orthorhombic La2Hf3O9 (Pmc21); HSE06; calculated electronic band gap Eg with SOC included 5.81 eV
Cs4Na3Ac7O14 (R3m); r2SCAN; mean atomic volume 21 A^3/atom
rhombohedral Ag3CuI3Br (R3m); r2SCAN+rVV10; ρ 5.64 g/cm^3; energy relative to the most stable decomposition products 42 meV per atom; cohesive energy per atom 2.69 eV atom⁻¹
trigonal Mo2In7C (P-3m1); r2SCAN; bandwidth of hyperbolic dispersion 0.00 eV; C* 2; color coordinate L* 92; redness (a*) 0.00; b* (yellowness/blueness) 2; plasma energy (minimum over polarisation directions) 2.97 eV
ZrNCl (P4/nmm); r2SCAN; ρ 4.39 g/cm^3; energy relative to the most stable decomposition products 201 meV per atom; cohesive energy per atom 5.83 eV atom⁻¹
rhombohedral Ba2BiTaO6 (R-3); an optimally tuned hybrid (PBE-based); optimally tuned short-range exact-exchange fraction 21.9 %; Wannier function spread (tuning orbital) 1.40 Å²
Ba2Mg3SiAs2 (P63/mmc); HSE06; calculated minimum vertical gap between the valence and conduction bands 0.91 eV
CsNbMoO6 (Cc); r2SCAN; ρ 4.85 g/cm^3; cohesive energy per atom 5.84 eV atom⁻¹
cubic Sc3SnB (Pm-3m); PBEsol; E_form -0.6 eV atom⁻¹
tetragonal BaSi4 (I4/mmm); PBEsol; ρ 3.97 g/cm^3; density of states at the Fermi energy 0.44 per eV per atom
orthorhombic CsBi2ClF6 (Cmcm); r2SCAN+rVV10 (remark: without LO-TO splitting); highest Γ-point phonon frequency 495 cm^-1
YTeCl (Pmmn); r2SCAN; optical dielectric constant 5.17
monoclinic K2NbMo5S6 (Pm); r2SCAN+rVV10; ρ 4.78 g/cm^3; energy relative to the most stable decomposition products 63 meV per atom; cohesive energy per atom 5.02 eV atom⁻¹; density of states at the Fermi energy 0.22 per eV per atom
rhombohedral NaCd4As3 (R-3m); r2SCAN; E_form -0.3 eV atom⁻¹
monoclinic NH4OF5 (C2); HSE06; calculated minimum vertical gap between the valence and conduction bands 5.40 eV
rhombohedral Zn3WO6 (R3); a calculation of effective masses (r2SCAN on HSE06's structure, without spin-orbit coupling); direction-averaged hole mass 1.64 mₑ; electron effective mass for density of states calculations 1.54 mₑ; smallest principal value of the conduction-band effective mass tensor 0.77 mₑ; electron effective mass in the heaviest direction 6.39 mₑ; energy separation to the next conduction band at the CBM 0.95 eV; hole density-of-states effective mass 2.89 mₑ
tetragonal SrIn4 (I4/mmm), wavelength: 300, thickness: 10; PBEsol; b* (yellowness/blueness) -4; C* 5; flat-surface solar absorptance 33 %; daylight transmittance at a film thickness of 10 nm 12 %; bandwidth of hyperbolic dispersion 0.20 eV; polarization contrast in reflectance at 300 nm 1 points
RhIr2 (I4/mmm); PBE; magnetic moment 0.0 μB per atom
monoclinic KLuZrSe4 (P2/m); r2SCAN; mean atomic volume 31 A^3/atom
monoclinic Sb(TeO3)F (P21); r2SCAN+D4; mean atomic volume 15 A^3/atom
cubic CaRhH3 (Pm-3m); r2SCAN; ρ 5.05 g/cm^3; energy relative to the most stable decomposition products -14 meV per atom; cohesive energy per atom 3.56 eV atom⁻¹; density of states at the Fermi energy 0.17 per eV per atom
orthorhombic RbCuTe (Pmma); r2SCAN; (S²σ)_max for electron doping along the highest-PF axis (CRTA, τ = 10 fs, T = 600 K) 25.9 μW/(cm K²); (S²σ)_max for hole doping along the highest-PF axis (CRTA, τ = 10 fs, T = 600 K) 49.8 μW/(cm K²); electron conductivity effective mass m*c (n = 10²⁰ cm⁻³, T = 600 K) 0.38 mₑ; p-type conductivity mass at 600 K and a doping level of 10²⁰ cm⁻³ 0.95 mₑ; n-type Nv*K* at 600 K and a carrier density of 10²⁰ cm⁻³ 1.5; p-type Nv*K* at 600 K and a carrier density of 10²⁰ cm⁻³ 2.1
rhombohedral Ac4Bi3Po (R-3m); r2SCAN+rVV10; E_form -1.4 eV atom⁻¹
trigonal TiNb2 (P-3m1); phonons alone in r2SCAN, at 300 K; r2SCAN electron mean free path at 300 K 1.7 nm